Calculations on TiSn2SSe5 (P3m1) with r2SCAN+D3(BJ) yield a cell length a of 3.716 Å, a unit-cell edge length c of 18.32 Å, a volumetric mass density of 5.399 g/cm^3, a mean nearest-neighbor separation of 2.630 Å, a shortest bond length from Se to its first coordination sphere of 2.588 Å and a maximum first-shell Se–neighbour separation r_max of 2.683 Å. Calculations on MgAl2O4 spinel (Fd-3m) (at p = 1.5 GPa) with PBEsol yield a cell length a of 8.085 Å, a volumetric mass density of 3.576 g/cm^3, a mean nearest-neighbor separation of 1.922 Å and a ⟨d_NN⟩ (Al site, 6-fold coordination) of 1.919 Å. When MgAl2O4 (Fd-3m) at ambient pressure is measured, a = 8.09 Å. When MgAl2O4 (spinel, Fd-3m) at ambient pressure is measured, the density is 3.55 g/cm³ (specific gravity of mineral). Calculations on intermetallic RhAuPb4 (I422) (-1.6% axial strain in the [110] direction) with PBEsol yield a cell length a of 6.941 Å, a unit-cell edge length c of 5.795 Å, a volumetric mass density of 13.43 g/cm^3, a mean nearest-neighbor separation of 2.953 Å, a shortest bond length from Au to its first coordination sphere of 2.897 Å and a maximum first-shell Au–neighbour separation r_max of 3.000 Å. With PBEsol, we obtain for ScAlN2 (scandium aluminum nitride) (P-6m2) a cell length a of 3.516 Å, a unit-cell edge length c of 4.329 Å, a volumetric mass density of 3.580 g/cm^3 and a mean nearest-neighbor separation of 2.030 Å.